{"formula": "LiTaIrAl", "sg": "F-43m", "case": "+1.5% biaxial strain in the (001) plane", "xc": "DFT (r2SCAN)", "density [g/cm³]": 11.57, "mean distance to the nearest neighbour [Å]": 2.667, "shortest distance from Al to its first shell of neighbours [Å]": 2.667, "longest distance from Al to its first shell of neighbours [Å]": 2.667, "strain normal to the (001) plane [%]": -1.464}
{"formula": "PdGa₂F₆ (palladium gallium fluoride)", "sg": "#225", "xc": "TASK", "hole mass (harmonic mean over directions) [m_e]": 1.959}
{"formula": "In₅AlSb₆ (indium aluminum antimonide)", "sg": "#115", "xc": "revTPSS", "remark": "doubtful: it includes the strain energy of another functional's geometry", "formation energy [eV per atom]": -0.03}
{"formula": "Ge₃Se₄O₂", "sg": "#1", "case": "ε_biax = -1.2% in the (010) plane", "xc": "DFT-PBEsol", "remark": "without LO-TO splitting", "highest zone-center phonon [cm⁻¹]": 755}
{"formula": "intermetallic CdLaSn", "sg": "#194", "xc": "OFR2", "density of states within about 0.2 eV of the Fermi level [states/eV per atom]": 0.652}
{"formula": "A15 Nb₃Rh", "case": "ε_biax = +1% in the (111) plane", "xc": "DFT (r2SCAN)", "density of states within about 0.2 eV of the Fermi level [states/eV per atom]": 0.661, "energy relative to the unstrained cell [meV/atom]": 3.039, "mean in-plane stress, positive in tension [GPa]": 2.845}
{"formula": "InHgF₃ (indium mercury fluoride)", "sg": "#221", "xc": "vdW-DF-cx", "volume [Å³ per atom]": 18.3}
{"formula": "intermetallic AuAgIn", "sg": "#216", "xc": "DFT (LDA)", "formation energy [eV per atom]": -0.08}
{"formula": "LiNi2IO6", "sg": "R3", "xc": "DFT (r2SCAN)", "remark": "without LO-TO splitting", "highest zone-center phonon [cm⁻¹]": 660}
{"formula": "Cs₃K₂LiSb₂ (cesium potassium lithium antimonide)", "sg": "#166", "xc": "DFT-PBEsol", "volume [Å³ per atom]": 40.2}
{"formula": "ZrTe (zirconium telluride)", "sg": "#109", "xc": "rev-vdW-DF2", "remark": "without LO-TO splitting", "highest zone-center phonon [cm⁻¹]": 212}
{"formula": "Ge₄Si", "sg": "#160", "xc": "r²SCAN+SOC", "volume [Å³ per atom]": 22.2}